First-principles data

| Compound | Space group | Case | Functional | Remark | Result |
|---|---|---|---|---|---|
| Zn4S2SeTe | I-42m | - | SevenNet-l3i5 (machine-learned potential) | - | E_f -0.7 eV atom⁻¹ |
| GaAlLi2I8 | No. 5 | uniaxial strain ε = -1.5% along [001] | DFT-PBEsol | - | lowest ω_opt(Γ) (< 0 if imaginary) 21.70 cm^-1; average high-frequency dielectric constant 3.828; directionally averaged long-wavelength refractive index 1.956 |
| NiTiSi2 | No. 129 | - | DFT (LDA) | doubtful: it includes the strain energy of another functional's geometry | E_f -0.7 eV atom⁻¹ |
| Zr4V2CN5 | P3m1 | - | DFT (r2SCAN) | - | calculated band gap 0.0 eV |